orthorhombic Lu₂O₂Te [Pnma, No. 62] by DFT-HSE06 -> theoretical minimum vertical gap between the valence and conduction bands 3.20 eV, theoretical E_gap with SO coupling 2.63 eV
orthorhombic HfGa₅ZnN₇ [C222, No. 21] by DFT-r2SCAN -> bulk modulus K 185 GPa
trigonal Sn₉Sb₆OSe₂ [P31m, No. 157] by DFT-r2SCAN -> ΔHf -0.14 eV atom⁻¹
cubic Ir₃Y₄ [I-43d, No. 220] by DFT-r2SCAN -> magnetization M 0.00 μB per atom
tetragonal InCa₄TlLi₂O₈ [I4mm, No. 107] by evGW0 -> theoretical E_gap 1.26 eV
hexagonal SnAu₂Ba [P6₃/mmc, No. 194], (0001) facet by DFT-r2SCAN (remark: perhaps lowered by a distortion) -> surface energy 0.71 J/m2
Nb2SiSe4Cl3 [R3], scheme: MBD-FI, parts: layers by the tool for HSE06 with many-body dispersion -> exfoliation energy per unit area from dispersion-uncorrected HSE06 -2.2 meV Å⁻²
BeCoRhO4 [Pnma] by DFT-HSE06 -> cell volume per atom 8.8 Å3/atom
Pd2Sc23Ga7O48 [P1] by DFT-HSE06 -> theoretical E_gap with SO coupling 3.00 eV, signed distance to the hull of all other phases (positive above) 29 meV/atom
orthorhombic Cu₃Ni₅W [Pmm2, No. 25], (001) facet by RPBE -> RPBE ΔE_ads(*H) -0.32 eV, OH adsorption energy (RPBE) -0.08 eV, ΔE_H* − ΔE_OH* from RPBE -0.24 eV
trigonal SrLi₂SiO₄ [P3₁21, No. 152], (01-14) facet by DFT-r2SCAN -> surface energy 1.10 J/m2
tetragonal MgBr₂ [P4₂/nmc, No. 137] by r2SCAN+rVV10 -> cell volume per atom 30.9 Å3/atom